- MgBe2Se3 (Cc): derived from diffusion Monte Carlo on cohesion (with LDA's fixed nodes) and from the RPA on formation and cohesion (on r2SCAN's orbitals) shortfall of the RPA's cohesive energy 0.16 eV per atom
- C₂H₉P₂O₆N (P-1): derived from diffusion Monte Carlo on cohesion (with LDA's fixed nodes) and from the RPA on formation and cohesion (on r2SCAN's orbitals) shortfall of the RPA's cohesive energy 0.23 eV per atom
- Sr2P2S6 (P21/c): derived from diffusion Monte Carlo on cohesion (with LDA's fixed nodes) and from the RPA on formation and cohesion (on r2SCAN's orbitals) shortfall of the RPA's cohesive energy 0.16 eV per atom
- aluminum tetraoxycarbide (Cmc2₁): derived from diffusion Monte Carlo on cohesion (with LDA's fixed nodes) and from the RPA on formation and cohesion (on r2SCAN's orbitals) shortfall of the RPA's cohesive energy 0.28 eV per atom